First-principles data

crystal & symmetry & method & result \\
\hline
La$_{2}$SnAs & Cmcm & r2SCAN+rVV10 & La–As nearest-neighbor distance 2.95 angstrom; Sn–Sn nearest-neighbor distance 3.01 angstrom \\
Mg$_{2}$FeIrGe$_{2}$ & Ibam & r2SCAN & N(E$_{F}$) including spin-orbit coupling 0.22 per eV per atom \\